Computed values

cubic perovskite GeTiO$_{3}$ was studied in PBE, where its bulk modulus equals 182 GPa. Within GFN1-xTB (tight binding), Ga$_{3}$P$_{2}$As (I-4m2, #119) is found to have a bulk modulus of 65 GPa. NiCu (P4/mmm, #123) (cell parameters taken from AuCu) was studied in PBE, where its bulk modulus equals 25 GPa. Within SevenNet-0 (machine-learned potential), Cu$_{2}$GaInO$_{4}$ (P-3m1, #164) is found to have a bulk modulus of 138 GPa. As measured, Mg2Si (Fm-3m) has a bulk modulus of 55 GPa (Voigt average from measured stiffnesses). Mg2Si (Fm-3m) was studied in PBE, where its bulk modulus equals 55 GPa. PdCoTe2Se2 (P2/m) was studied in PET-OMat-S (machine-learned potential), where its bulk modulus equals 44 GPa. AuAl$_{2}$ (Fm-3m, #225) (cell parameters taken from AuGa$_{2}$) was studied in MACE-MPA-0 (machine-learned potential), where its bulk modulus equals 68 GPa. Within MACE-MPA-0 (machine-learned potential), Fe2CoPdNi4 (C2/m) is found to have a bulk modulus of 195 GPa. Within LDA, SiGe (P6$_{3}$/mmc, #194) is found to have a bulk modulus of 85 GPa. When TiN (Fm-3m) is measured, the bulk modulus is 277 GPa. rock-salt TiN (Fm-3m) was studied in LDA, where its bulk modulus equals 321 GPa. In experiments on LaTe (Fm-3m), the bulk modulus is 60.6 GPa. CsCl-type LaTe was studied in r2SCAN, where its bulk modulus equals 61 GPa. Within SevenNet-0 (machine-learned potential), CdGa$_{5}$P$_{4}$ (R3m, #160) is found to have a bulk modulus of 56 GPa. Within PBE, TiMoN (R3m, #160) is found to have a bulk modulus of 226 GPa. Within SevenNet-l3i5 (machine-learned potential), KLaTi$_{2}$O$_{6}$ (Fm-3m, #225) is found to have a bulk modulus of 171 GPa. Within r2SCAN, W3Al (Pm-3n) is found to have a bulk modulus of 268 GPa. W$_{3}$MoSe$_{8}$ (P-6m2, #187) was studied in rVV10, where its bulk modulus equals 51 GPa.